First-principles data

| formula | symmetry | case | theory | remark | result |
|---|---|---|---|---|---|
| BaZrNi₁₀ | P6/mmm | - | DFT-PBEsol | - | net moment 0.26 μB per atom |
| SnSiO₄ | Cmmm | +0.8% biaxial strain in the (001) plane | rigid-ion Morse (force field) | - | energy relative to the unstrained cell 1.923 meV/atom; mean in-plane stress, positive in tension 3.785 GPa |
| In₂Ga₃AlSb₆ | P3m1 | +4.5% shear strain between [1-100] and [11-20] | DFT-PBE | - | mean distance to the nearest neighbour 2.714 Å; shortest distance from Ga to its first shell of neighbours 2.685 Å; longest distance from Ga to its first shell of neighbours 2.761 Å |
| MoZrN₂ | P4/mmm | - | revTPSS | - | volume 11.1 Å³ per atom |
| LaLuO₃ | P3m1 | -1.2% biaxial strain in the (0001) plane | DFT-PBE | - | strain normal to the (0001) plane 1.302 % |
| BaPbTi2O6 | P4/mmm | - | DFT-r2SCAN | doubtful | mean electron mass 0.69 electron masses |
| CuPt-ordered In₂PAs | - | - | DFT-PBEsol | - | volume 26.8 Å³ per atom |
| GdCu₆Zn₂In₄ | Immm | - | PBE+U | - | largest spin moment on one atom 6.940 μB |
| Ti3AlN4 | Pm-3m | on the lattice of Sc3AlN4 | LAK | - | net moment 0.00 μB per atom |
| ThCr2Si2-type LaNi₂As₂ | - | - | DFT-PBEsol | - | volume 16.8 Å³ per atom |
| AlB3P4 | Pmm2 | - | PBE+D3 | - | volume 18.0 Å³ per atom |
| Ca₂NF | P3̄m1 | - | SevenNet-0+D3(BJ) (machine-learned potential) | without LO-TO splitting | top optical phonon 499 cm⁻¹ |
| InGaSe2 | R3m | at 4 GPa | SevenNet-0+D3(BJ) (machine-learned potential) | without LO-TO splitting | top optical phonon 278 cm⁻¹ |
| WTiNb₂O₈ | Pm | +0.5% uniaxial strain along [001] | DFT-PBEsol | - | density of states within about 0.4 eV of the Fermi level 0.471 states/eV per atom; energy relative to the unstrained cell 0.101 meV/atom; uniaxial stress, positive in tension 0.705 GPa |
| YGaPSb | Pmm2 | - | DFT-PBEsol | - | energy of formation -0.37 eV per atom |
| InGa₂Sb₃ | Imm2 | +2% biaxial strain in the (001) plane | PBE+D3(BJ) | - | energy relative to the unstrained cell 5.008 meV/atom; mean in-plane stress, positive in tension 1.279 GPa |